Simulation summary

The O_N-Zr_Al associate in wurtzite aluminum nitride (charge 0, spin 1, about Cs symmetry, nucleus: Al with 4 N at 1.84 to 1.90 Å, 3.26 Å from the atom with the most spin, mean of 2 alike) was studied in HSE06 hybrid DFT (remark: the ground state is unsure; the isotropic part lacks core polarization), where its smallest-magnitude principal component of A(²⁷Al) equals 12.0 MHz, its ²⁷Al principal hyperfine constant Aii (middle in magnitude) equals 12.6 MHz and its principal ²⁷Al hyperfine coupling of largest magnitude equals 14.9 MHz.

Within HSE06 hybrid DFT, Y on Al's site next to Y on Al's site in alpha-Al2O3 (space group R-3c) (charge -1, spin 1/2, about C1 symmetry, nucleus: Al with 6 O at 1.79 to 2.05 Å, 4.91 Å from the atom with the most spin) (remark: the isotropic part lacks core polarization) is found to have a smallest-magnitude principal component of A(²⁷Al) of 45.8 MHz, a ²⁷Al principal hyperfine constant Aii (middle in magnitude) of 45.9 MHz and a principal ²⁷Al hyperfine coupling of largest magnitude of 51.7 MHz.

The Al_Sn-Al_Sn associate in rutile tin dioxide (charge 0, spin 1, about C1 symmetry, nucleus: Al with 6 O at 1.87 to 2.17 Å, part of the defect, 2.17 Å from the atom with the most spin) was studied in HSE06 hybrid DFT (remark: the isotropic part lacks core polarization), where its smallest-magnitude principal component of A(²⁷Al) equals -4.49 MHz, its ²⁷Al principal hyperfine constant Aii (middle in magnitude) equals -5.97 MHz and its principal ²⁷Al hyperfine coupling of largest magnitude equals -6.08 MHz.

Within HSE06 hybrid DFT, the Al_Ga-Li_Ga associate in hexagonal gallium nitride (charge 0, spin 1, about C1 symmetry, nucleus: Al with 4 N at 1.84 to 1.92 Å, part of the defect, 3.86 Å from the atom with the most spin) (remark: the isotropic part lacks core polarization) is found to have a smallest-magnitude principal component of A(²⁷Al) of -0.93 MHz, a ²⁷Al principal hyperfine constant Aii (middle in magnitude) of -1.54 MHz and a principal ²⁷Al hyperfine coupling of largest magnitude of -1.67 MHz.